DFT results

optB88-vdW on rev-vdW-DF2 geometries run on Si(111) with every atop Si site capped by one H atom, ordered monolayer of the alkene C4H8 (Si-H* + R-CH=CH2 → Si-CH2CH2R*, R = ethyl), 3.13 molecules/nm², 2 per cell (remark: not checked against measurements) finished: reaction energy per molecule relative to the uncoated surface and gas-phase molecules (negative = favorable) = -1.56 eV
ωB97M(2)//PBE0-D3(BJ) run on the gas-phase reaction Pt(C2H4)(CO)3 → Pt(C2H4)(CO)2 + CO (remark: not checked against measurements) finished: BDE at 298 K = 15.8 kJ/mol
HSE06 on r2SCAN+rVV10 geometries run on polar orthorhombic (Pca21) ZrO2 with Ca on 6.25% of the cation sites and compensating vacancies on 3.12% of the O sites, zero pressure, single Zr30Ca2O62 SQS realization, lowest switching path found with all atoms free to move independently, 32 f.u. (remark: not checked against measurements; the polar phase is strongly distorted) finished: ferroelectric switching barrier = 20.7 meV per formula unit
DFT (r2SCAN) run on an O vacancy with added 2 H near the interface of amorphous Al2O3 on bixbyite In2O3(001), 7.3 Å into the bixbyite In2O3 from interface 1 (remark: one site in one model; shallow levels aren't counted; the passivant doesn't stay bonded at the defect) finished: thermodynamically stable charge state q at EF = Ev of bixbyite In2O3 = 4 e, ground-state defect charge q for εF at the conduction-band minimum of In2O3 (bixbyite) = 2 e
r2SCAN+rVV10 run on a single Ru adatom on monolayer h-BN finished: shortest distance to an B atom at the most stable adsorption site = 2.29 Å, vertical distance above the outermost atom of the clean surface, at the minimum-energy site = 1.78 Å, atoms-in-molecules (AIM) charge at the lowest-energy site = 0.23 e, magnitude of the Hirshfeld atomic spin population N↑ − N↓ of the adatom at the minimum-energy site = 1.86 Bohr magnetons
ωB97M-V//ωB97X-D3(BJ) run on gas-phase protolysis Ir(MeCp)(chd) + N2H4 → Ir(NH2NH)(chd) + MeCpH, MeCpH: 1-methylcyclopentadiene, chd: 1,3-cyclohexadiene (remark: this method missed its lab check on transition metals' reaction enthalpies) finished: enthalpy change of the reaction at 298 K = 160.5 kJ/mol, ΔGr at 1 bar and 100 °C = 151.3 kJ/mol, ΔGr at 1 bar and 200 °C = 148.4 kJ/mol, ΔGr at 1 bar and 300 °C = 145.5 kJ/mol, ΔGr at 1 bar and 400 °C = 142.5 kJ/mol
LAK on r2SCAN geometries run on Ga2O3 in the amorphous phase, O atom (bonded to 4 Ga; 3.90 Å from the defect) at interstitial H (charge +1; as a hydroxyl; nearest metals Ga at 2.5 Å, Ga at 2.6 Å, Ga at 2.9 Å, Ga at 3.0 Å and Ga at 3.3 Å) (remark: such values missed their lab check; a learned potential made the glass) finished: ¹⁷O quadrupole coupling constant (C_Q) = 2.96 MHz
ωB97X-D3(BJ) run on gaseous Cu(NH2)2⁺, singlet, rearranged, cation of: diamidocopper finished: energy of zero-point vibrations = 1.551 eV, min. harmonic vib. freq. = 177 cm-1, highest normal-mode frequency (harmonic) = 3612 cm-1
PBEsol ΔSCF on r2SCAN+rVV10 geometries run on 4H-SiC(0001), with one OH on each top Si atom, Hf atom (in Cl3Hf; bonded to 3 Cl, and to 3 O of the surface) of the adsorbed product of the step O-H* + HfCl4 → O-HfCl3* + HCl, coverage 1.02 per nm² (remark: its lab check passed, but had no case like this; an idealized termination; its calibration, in a metal, may not carry over; the product may have lower forms; less sure for a transition metal in a compound) finished: BE(Hf 4f7/2) relative to E_vac of the surface prior to adsorption (single-line experimental calibration) = 21.35 eV
DFT (r2SCAN) run on beta-Si3N4 (P63/m), interstitial B (remark: the guest may have taken a host atom's site) finished: boron Bader net charge at a total defect charge of +1 = 2.24 e, boron Bader net charge at a total defect charge of 0 = 2.26 e
r2SCAN+rVV10 run on As DB [one Al, one Ga, one In back-bonded] near the Al2O3/As-terminated In0.5Ga0.5As(001) interface, 1.1 Å into the In0.5Ga0.5As from interface 1, the upper As-terminated (001) face of In0.5Ga0.5As against Al2O3, total charge 0, reaction: among the atoms of As• + H2O, a step that breaks O-H and forms As-H (remark: one path at one site in one model; may include a change elsewhere in the stack; not checked against measurements) finished: energy of the initial state with respect to the neutral dangling bond plus free H2O = -0.79 eV
PBEsol on rescaled r2SCAN geometries run on cubic iridium (No. 225), self-supporting film (orientation (111), thickness 0.67 nm), 3 atomic planes, ordered array of 7.8 N adatoms per nm² on the upper surface finished: electronic density of states D(EF) per atom of the conducting material = 0.963 states/(eV atom)
PBE0-D3(BJ)//ωB97X-D3(BJ) run on gas-phase addition Ta((CH3)3CN)(N(CH3)2)3 + BH3 → TaH(BH2NC(CH3)3)(N(CH3)2)3 (remark: not checked against measurements) finished: enthalpy change of the reaction at 298 K = -134.9 kJ/mol
B3LYP-D4/C-PCM run on first TS in the aqueous-phase, HF-promoted hydrolysis of the Si-N bond of silicon nitride modeled as the cluster SiF3-NHSiH3, 3 further explicit waters, etchant at 1 mol/L, associative path; at this point: Si-O forms (remark: the vibrations don't confirm a saddle) finished: silicon–nitrogen separation along the bond to the leaving group = 1.664 Å, magnitude of the imaginary frequency ν‡ = 27 cm-1, r(Si–O, forming) = 3.222 Å, ∠(incoming group···central atom–leaving group) = 67 deg
r2SCAN+rVV10 run on antipolar Pbca ZrO2 co-doped with 6.25% La and 6.25% Al on the cation sublattice and charge-compensated by 3.12% vacancies on the O sublattice, no applied stress, one SQS realization with cell contents Zr28La2Al2O62 finished: average Bader charge per La atom = 2.14 e, average Bader charge per Zr atom = 2.68 e, average Bader charge per Al atom = 2.59 e, average Bader charge per O atom = -1.36 e
optB88-vdW//rev-vdW-DF2 run on cleavage of hydrogen from surface-bound CH3CCH, with CH2CCH and H both staying adsorbed, on θ-CuAl2(001) terminated by aluminum (remark: the same calculation in rev-vdW-DF2 missed its lab check) finished: forward barrier Ea,fwd, referenced to the adsorbed reactant = 1.11 eV, TS energy vs. gas-phase reactant = -1.14 eV
HSE06 on r2SCAN geometries run on low-density a-InGaZnO4 model with ρ = 4.75 g·cm⁻³, O atom (bonded to 1 Ga and 2 Zn; 3.24 Å from the defect) at an O vacancy (charge +2; the missing O was bonded to 1 In, 1 Ga and 1 Zn; nearest metals In at 2.4 Å, Zn at 2.5 Å, Ga at 3.0 Å, Ga at 3.4 Å and Zn at 3.8 Å) (remark: such values missed their lab check; a learned potential made the glass; includes a lasting rearrangement of the glass) finished: ¹⁷O quadrupole coupling constant (C_Q) = 5.08 MHz
ωB97X-D3(BJ) run on gaseous CdMe2, name: dimethylcadmium finished: net atomic charge of cadmium in the Hirshfeld scheme = 0.51 e, Hirshfeld partial charge on each Me ligand = -0.25 e
ωB97M-V/SMD//B3LYP-D4 run on HF2⁻-induced splitting of Ga(OH)2(H2O)-PH2 (GaP model cluster) at its Ga–P bond under aqueous conditions, 3 additional explicit water molecules, 1 M etchant, pathway in which the metal first binds the incoming group (remark: this method missed its lab check; the metal has fewer neighbors than in many solids, so may react far more easily than its film; the metal may hold too few waters; ωB97M-V's barriers on metals are below measured ones) finished: activation free energy at 25 °C (largest rise from the reactants or any earlier minimum, on or off the pathway) = 79.6 kJ/mol, common logarithm of the transition-state theory (TST) rate per bond per second in 1 molar etchant at 25 °C = -1.1
DFT (r2SCAN) run on Hf_i in amorphous W2N, inserted into the largest voids, then relaxed, average over sites (remark: a learned potential made the glass) finished: net Bader charge on Hf in the relaxed resting position = 2.09 e, Bader atomic volume of Hf in the relaxed resting position = 11.6 Å^3, on-site magnetic moment of hafnium in its relaxed configuration = 0.0 Bohr magnetons, shortest interatomic distance from Hf after relaxation = 2.10 Å
rev-vdW-DF2 run on L12 AlZr3 (remark: not checked against measurements) finished: ΔGf(200 °C), harmonic approximation = -0.295 eV/atom, ΔGf(300 °C), harmonic approximation = -0.292 eV/atom, ΔGf(400 °C), harmonic approximation = -0.289 eV/atom
RPBE ΔSCF on r2SCAN+rVV10 geometries run on adsorbate-free W (110) facet, Ga atom (in C4H10Ga; bonded to 2 C, and to 4 W of the surface) of reacted GaEt3 (split into C4H10Ga (on W) and C2H5 (on W)), areal coverage of 0.88 per square nanometer (remark: its lab check passed, but had no case like this; its calibration, in a metal, may not carry over; other products may be lower) finished: Fermi-referenced Ga 2p3/2 XPS binding energy calibrated to a single measured peak = 1116.08 eV
RPBE-D3//r2SCAN+rVV10 run on MeNH2 adsorbed on hydroxylated α-Al2O3(0001), with 15.3 bridging OH per nm², adsorbed without dissociation, 0.73/nm² (remark: not checked against measurements) finished: energy of adsorption, negative when adsorption is favorable = -0.56 eV
transition-state theory on ωB97M-V//r2SCAN+rVV10 run on hydroxylated (-111) surface of monoclinic ZrO2, with 4.5 bridging OH groups per nm², reaction [C4H9S]* + Ru(EtCp)2 → EtCp* + [C4H9S]Ru(EtCp)* (Ru(EtCp)2 = bis(ethylcyclopentadienyl)ruthenium) at a full inhibitor layer of butanethiol (bound by BuSH + OH* → C4H9S* + H2O; 3.0 per nm²), less one molecule per cell,, in-plane cell area 1.33 nm², pressure of the gas 10 Pa (remark: not checked against measurements; from a constrained structure, not a true saddle; the product can fall back, so it assumes a further step that takes 1 s; the separated products may be too high; with estimated vibrations) finished: log10(net TOF / s⁻¹) at 150 °C, without competing reactions = -25.8, log10(net TOF / s⁻¹) at 250 °C, without competing reactions = -23.7, log10(net TOF / s⁻¹) at 350 °C, without competing reactions = -22.3
r2SCAN+SOC + Boltzmann transport run on D022 niobium trialuminide (No. 139), Strukturbericht D0_22 (remark: the same calculation in r2SCAN missed its lab check) finished: ρph along the a axis at 373 K = 33.7 uOhm cm, phonon-limited electrical resistivity along c at 373 K = 28.2 uOhm cm, orientationally averaged phonon-limited resistivity at 373 K = 31.6 uOhm cm
optB88-vdW//rev-vdW-DF2 run on the reaction CO* → C* + O* on Si-terminated CoSi2(111) (remark: not checked against measurements; the surface itself rearranges) finished: reaction energy for separately adsorbed reactants and products = 1.40 eV
ωB97M-V//PBE0-D3(BJ) run on gas-phase reaction cyclo[CH2CH2CH2CHCH] → CpH + H2 (remark: this method missed its lab check on main-group barriers) finished: ΔH‡_298 (single step) = 244.0 kJ/mol
r2SCAN + Landauer transport run on hcp Ru(0001) / 1 atomic plane of bcc Mo(110) / hcp Ru(0001) junction, lowest layer named first, shared in-plane supercell holding 15:14:15 surface cells, peak strain 1.8%, angle between close-packed rows across the lower interface 11°, across the upper 11° (remark: this method missed its lab check on sharp joins of pure metals; an idealized interface; a layer is distorted or partly rebuilt) finished: area-specific resistance = 0.469 fΩ m², mean probability of electron backscattering at the interface = 43.9 %, Landauer conductance per unit cross-sectional area = 0.9367 ×10¹⁵ S/m²
harmonic transition-state theory on RPBE//rev-vdW-DF2 run on the reaction SiHCH3* → CH3* + SiH* on Ru(0001) (remark: a bond is so stretched that an adsorbate may be little more than its pieces; the barrier may be far too high, as the path may not begin at the reactant's lowest pose) finished: log10 of the forward rate constant in s⁻¹ at 200 °C = -1.2, log10 of the forward rate constant in s⁻¹ at 300 °C = 1.1, log10 of the forward rate constant in s⁻¹ at 400 °C = 2.8
r2SCAN molecular dynamics run on uncovered Pt(111) substrate, one impact of a neutral 4 eV Xe atom, incidence angle 45° from the surface normal, impact parameters 1.40 and 1.12 Å to two top-layer Pt atoms, slab at 0 K (remark: one trajectory, not a mean) finished: maximum penetration depth of Xe below the topmost surface atom (negative if above it) = -1.94 Å, distance of closest approach between the projectile and any Pt atom = 2.45 Å, largest recoil energy imparted to any one platinum atom of the target = 0.30 eV
DFT-PBEsol run on gadolinium-doped wurtzite AlN (16.7% of cation sites), (0001) film, 0% epitaxial strain, one Al40Gd8N48 SQS supercell (remark: the same calculation in HSE06 missed its lab check; 4f levels left out) finished: calculated Eg (counting any defect levels) = 3.10 eV
DD-PBE0 + transition-state theory with r2SCAN prefactors run on oxygen vacancy in amorphous indium–zinc oxide (In:Zn atomic ratio 1:3), 153-atom model no. 4 (remark: a learned potential made the glass; not checked against measurements) finished: log10 of the effective defect diffusivity in cm²/s at 100 °C, Fermi level at the conduction band minimum, including trapping at charge 0 = -19.1, log10 of the effective defect diffusivity in cm²/s at 200 °C, Fermi level at the conduction band minimum, including trapping at charge 0 = -15.4, log10 of the effective defect diffusivity in cm²/s at 300 °C, Fermi level at the conduction band minimum, including trapping at charge 0 = -13.1, log10 of the effective defect diffusivity in cm²/s at 400 °C, Fermi level at the conduction band minimum, including trapping at charge 0 = -11.6